Computed values

a-Ga₁₅Ge₂₅Se₆₀ was studied in r2SCAN+rVV10 (remark: a learned potential made the glass), where its average Born dynamical charge of gallium equals 2.49 e, its average Born dynamical charge of germanium equals 2.37 e and its average Born dynamical charge of selenium equals -1.59 e. a-As₂₀Se₈₀ was studied in r2SCAN+rVV10 (remark: a learned potential made the glass; its conductivities tend to be high), where its Cahill-Watson-Pohl minimum thermal conductivity at T = 300 K equals 0.23 W/(m·K), its high-temperature limit of the Cahill-Pohl minimum thermal conductivity equals 0.23 W/(m·K), its speed of sound (longitudinal) equals 1.99 km/s and its transverse sound velocity v_t equals 1.04 km/s. A H atom occupying an O site in a-Al₂₅Si₁₂.₅O₆₂.₅ was studied in HSE (remark: this method missed its lab check; a learned potential made the glass; HSE06 spreads holes too much in silica; only 2 of 6 sites gave a value), where its SD of vertical charge transition level from E_VBM across defect sites (q: -1 → 0) equals 0.11 eV. Within r2SCAN+rVV10, amorphous 72HfO₂-28WO₃ (mol%) (remark: a learned potential made the glass) is found to have an average Born dynamical charge of hafnium of 5.11 e, an average Born dynamical charge of oxygen of -2.28 e and an average Born dynamical charge of tungsten of 5.41 e.